a Ga dangling bond (backed by two As and one O) with added H near the interface of Al2O3 on Ga-terminated GaAs(001), 0.7 Å into the GaAs from interface 1, the upper cation-terminated (001) face of GaAs against Al2O3; HISS (remark: one site in one model; shallow levels aren't counted; a lower structure may be missing); stable charge across the gap of GaAs 0.00 e
Ga3≡As• dangling bond near the HfO$_2$/GaAs(110) interface, 0.9 Å from interface 1 into the GaAs, whose upper (110) face abuts HfO$_2$; r2SCAN meta-GGA (remark: one site in one model; shallow levels aren't counted); stable charge across the gap of GaAs -1 e